Computed values

Ag-Li compound Ag9Li [P4/m, no. 83] by GFN1-xTB (tight binding) → average volume per atom 18.5 Å3/atom
C6H18AlCl3N2 [Pnma], -1% uniaxial strain along [100] by r2SCAN+D4 (remark: doubtful) → reciprocal of the direction-averaged inverse hole effective mass 3.092 m_e
BaAgPS4 [I-4, no. 82] by PBEsol+D3 (remark: doubtful: it relaxed to a cell whose proportions differ from the given one's by over 8%) → average volume per atom 27.3 Å3/atom
indium bismuth selenide (In2BiSe) [Fd-3m, no. 227] by DFT-PBEsol → heat of formation -0.16 eV atom⁻¹
Ga7NP6 [I-4m2, no. 119] by PET-MAD-S 1.6+D3(BJ) (machine-learned potential) → bulk modulus K 93 GPa
samarium titanium aluminum nitride (SmTi2AlN) [P4/mmm, no. 123] by DFT-PBEsol → lattice constant a 4.179 Å, c-axis length 4.697 Å, crystallographic density D_x 5.813 g/cm^3, mean NN distance 2.314 Å, minimum first-shell distance around Sm 2.348 Å, longest Sm–X distance (X = first-shell neighbor) 2.348 Å
hafnium vanadium selenide (HfV2Se6) [C2/m, no. 12] by PBEsol+DMFT → maximum PM-phase persistent d-shell moment 0.865 Bohr magnetons, maximum instantaneous local moment of a d shell 1.982 Bohr magnetons, effective mass enhancement 1.781
lead cadmium sulfide (Pb3Cd2S5) [I4/mmm, no. 139], ε_biax = +1.5% in the (100) plane, all other strains zero by HISS+SOC → calculated VBM–CBM gap 0.87 eV
manganese platinum oxide (MnPtO3) [R-3, no. 148] by MACE-MPA-0 (machine-learned potential) → minimum optical phonon frequency ω_min at the Γ point (imaginary modes negative) 128.0 1/cm
Ni-Zr-Ti compound Ni8Zr5Ti3 [I4/mmm, no. 139], sheared by +0.75% between the [100] and [001] axes by DFT-PBEsol → calculated VBM–CBM gap 0.00 eV
molybdenum cobalt boride (MoCo3B2) [P6/mmm, no. 191] by DFT-PBEsol → stiffness matrix element C33 487.0 GPa, stiffness matrix element C44 217.1 GPa, Poisson's ratio (Voigt–Reuss–Hill average) 0.262, longitudinal wave velocity of the polycrystalline aggregate 7.901 km s⁻¹, polycrystalline shear wave velocity 4.487 km s⁻¹, θ_D from the mean sound velocity 704.1 K
Ir7Ni5 [Pmm2], on the lattice of Co7Ni5 by DFT-PBEsol → DOS near E_F (about ±0.4 eV) 1.091 states/eV per atom
palladium silver bromide (PdAgBr6) [C2/m, no. 12], biaxially strained by +1.5% in the (001) plane by r2SCAN+D3(BJ) → longest Pd–X distance (X = first-shell neighbor) 2.514 Å, perpendicular strain ε_⊥ along the (001) normal -0.611 %
Ag3Au5Al6 [Amm2], at 10 GPa by EAM (force field) → average volume per atom 15.9 Å3/atom
NbCo4Pt [F-43m], +1.5% biaxial strain in the (001) plane by DFT-PBEsol → DOS near E_F (about ±0.2 eV) 1.676 states/eV per atom, near-E_F spin polarization -66.54 %, largest local spin magnetic moment μ_spin 1.255 Bohr magnetons, magnetocrystalline anisotropy K per atom (K > 0 for an easy axis) 0.096 meV/atom, volumetric magnetocrystalline anisotropy K_mc (positive for easy axis, negative for easy plane) 1.256 MJ/m³, orbital moment m_orb of the most strongly magnetic element 0.058 Bohr magnetons
Cd3Zn2STe4 [Cm], at 3 GPa by GLLB-SC → reciprocal of the direction-averaged inverse hole effective mass 0.242 m_e
NiCN2 (nickel carbodiimide) [P63/mmc, no. 194] by vdW-DF-cx (remark: not the ground state; doubtful) → DOS near E_F (about ±0.2 eV) 0.363 states/eV per atom
copper indium sulfide (Cu3InS6) [Cmmm, no. 65] by DFT-HSE06 (remark: doubtful: it includes the strain energy of another functional's geometry) → heat of formation 0.05 eV atom⁻¹
tantalum tin oxide (Ta2SnO6) [C2/c, no. 15], +2% [010] uniaxial strain by DFT-HSE06 → calculated smallest valence-to-conduction band gap at the same k-point 3.188 eV, strain-induced change in total energy 2.540 meV/atom, uniaxial stress (tension positive) 3.153 GPa
Mo-Ru compound Mo6Ru7 [R-3m, no. 166], at the lattice parameters of Mo6Co7 by DFT-PBEsol → DOS near E_F (about ±0.4 eV) 0.867 states/eV per atom
CmPt2 [Fd-3m], -1% uniaxial strain along [111] by DFT-PBEsol (remark: doubtful) → near-E_F spin polarization -6.38 %
barium strontium cobalt phosphide (BaSrCo4P8) [P4/mmm, no. 123], ε_biax = +3% in the (001) plane, all other strains zero by DFT (LDA) (remark: doubtful) → strain-induced change in total energy 24.90 meV/atom
Nb-V-Ni compound Nb6V5Ni [Immm, no. 71] by DFT-PBEsol → DOS near E_F (about ±0.4 eV) 1.268 states/eV per atom
strontium bismuth oxide (SrBiO3) [P21/c, no. 14], sheared by +2.25% between the [100] and [010] axes by DFT-HSE06 → calculated VBM–CBM gap 1.35 eV